DFT results

1. calcium tellurite (CaTeO3) (space group #4): r²SCAN ε_elec from r2SCAN 3.28
2. Sr2ZrO4 (space group P42/ncm): r²SCAN bulk modulus 125 GPa
3. Pt8Ce2B (space group #38): r²SCAN (remark: the magnetic order is undecided) magnetic moment 0.15 μ_B/atom
4. ReHf (space group #221): the Boltzmann equation for a metal (on r²SCAN's electron-phonon coupling, with PBEsol's spin-orbit correction) electronic mean free path ℓ at T = 300 K from r²SCAN, with any spin–orbit coupling correction included 12.4 nm, ρ_ph(300 K) from r2SCAN with any SOC correction 6.41 μΩ·cm, r2SCAN square-wire resistivity ρ (w = 8 nm, T = 300 K, any SOC correction included) 15.6 μΩ·cm, Drude relaxation time at 300 K 13.89 fs, ρ_max/ρ_min over directions (r2SCAN, SOC-corrected where applicable) 1.00, lowest principal value of ρ_e-ph at 300 K from r2SCAN with any correction for spin-orbit interaction 6.41 μΩ·cm
5. KN5 (space group Pnma): r²SCAN density ρ 1.97 g/cc, E_hull (compound itself excluded from the hull) 125 meV per atom, cohesive energy E_c 4.14 eV per atom [observed: KN5 (phase not stated): density = 2.002 g/cm³ (single crystal, 150 K, X-ray diffraction)]
6. Zn2PN3 (space group #36): r²SCAN maximum directional lattice thermal conductivity at 300 K from the Boltzmann transport equation with r2SCAN 33.85 W/mK
7. HgAg2SiSe2S2 (space group #5): r²SCAN+rVV10 density ρ 5.93 g/cc, E_hull (compound itself excluded from the hull) 43 meV per atom, cohesive energy E_c 3.28 eV per atom
8. SbSiTe3 (space group R-3): r²SCAN+D4 theoretical Kane energy parameter of the lowest vertical band-to-band transition 0.85 eV
9. silver tetrafluoroaurate (AgAuF4) (space group #140), (100)-oriented surface: r²SCAN surface energy γ 0.25 J/m^2
10. Bi2Ge2Se5 (space group #164): r²SCAN+D4 ΔE_f -0.31 eV per atom
11. Au2PtMgO4 (space group #12): HSE average volume per atom 12.8 Å³/atom
12. In2Si2O7 (space group C2/m): r²SCAN maximum directional lattice thermal conductivity at 300 K from the Boltzmann transport equation with r2SCAN 10.90 W/mK
13. CoFe (space group #166), (02-21)-oriented surface: r²SCAN surface energy γ 2.42 J/m^2
14. Ti4Li2O9 (space group #165): r²SCAN r2SCAN phonon thermal conductivity in the a direction at 300 K from Boltzmann transport theory 3.85 W/mK, phonon thermal conductivity along b at 300 K from r²SCAN Boltzmann transport calculations 3.85 W/mK, c-axis lattice thermal conductivity at 300 K from the Boltzmann transport equation with r2SCAN 4.27 W/mK, phonon mean free path at 50% cumulative lattice thermal conductivity at 300 K (BTE, r2SCAN) 22.1 nm, r2SCAN-BTE orientationally averaged lattice thermal conductivity at 300 K in the isotopically pure limit 4.03 W/mK, 4ph scattering rate Γ_4ph normalised by the total rate for heat-carrying modes at 300 K (BTE with r2SCAN force constants) 8.0 %
15. MgCd4O5 (space group I-4): r²SCAN r2SCAN phonon thermal conductivity in the a direction at 300 K from Boltzmann transport theory 8.32 W/mK, phonon thermal conductivity along b at 300 K from r²SCAN Boltzmann transport calculations 8.32 W/mK, c-axis lattice thermal conductivity at 300 K from the Boltzmann transport equation with r2SCAN 6.60 W/mK, phonon mean free path at 50% cumulative lattice thermal conductivity at 300 K (BTE, r2SCAN) 86.3 nm, r2SCAN-BTE orientationally averaged lattice thermal conductivity at 300 K in the isotopically pure limit 7.90 W/mK, 4ph share of heat-carrying phonon scattering at T = 300 K in r2SCAN 12.8 %
16. potassium molybdate (K2MoO4) (space group #12): r²SCAN magnetic moment 0.00 μ_B/atom